{"compound": "CsLiTeBr4Cl2", "space_group": "C2", "method": "r²SCAN", "ΔEf [eV per atom]": -1.28}
{"compound": "manganese iron telluride MnFe3Te4", "space_group": "P-42m, No. 111", "method": "HSE", "remark": "doubtful: it includes the strain energy of another functional's geometry", "ΔEf [eV per atom]": -0.20}
{"compound": "Cd2Al3 intermetallic", "space_group": "P-3m1, No. 164", "method": "rMS-RPBEl", "ΔEf [eV per atom]": 0.29}
{"compound": "Ba2AuN", "space_group": "R3m", "method": "HSE", "remark": "doubtful: it includes the strain energy of another functional's geometry", "ΔEf [eV per atom]": -0.53}
{"compound": "Y2AuCd intermetallic", "space_group": "Fm-3m, No. 225", "method": "BLYP", "ΔEf [eV per atom]": -0.62}
{"compound": "InSbSe", "space_group": "Cm, No. 8", "method": "r2SCAN+rVV10", "ΔEf [eV per atom]": -0.40}
{"compound": "Hf6P2As", "space_group": "P-62m, No. 189", "method": "PET-OMat-S (machine-learned potential)", "ΔEf [eV per atom]": -0.82}
{"compound": "sodium magnesium iodide Na2MgI4", "space_group": "Cmmm, No. 65", "method": "r²SCAN", "ΔEf [eV per atom]": -1.50}
{"compound": "AuAgSn4 intermetallic", "space_group": "Imma, No. 74", "method": "PET-OMat-S (machine-learned potential)", "remark": "doubtful: it relaxed to a cell whose proportions differ from the given one's by over 8%", "ΔEf [eV per atom]": -0.05}
{"compound": "nickel palladium selenide NiPdSe2", "space_group": "Pnnm, No. 58", "method": "GGA-PBEsol", "ΔEf [eV per atom]": -0.27}
{"compound": "Co3PdNi4 intermetallic", "space_group": "Cm, No. 8", "method": "r²SCAN", "remark": "doubtful: it includes the strain energy of another functional's geometry", "ΔEf [eV per atom]": 0.04}
{"compound": "calcium molybdenum selenide CaMoSe4", "space_group": "I4_1/a, No. 88", "method": "rMS-RPBEl", "remark": "doubtful: it includes the strain energy of another functional's geometry", "ΔEf [eV per atom]": -0.59}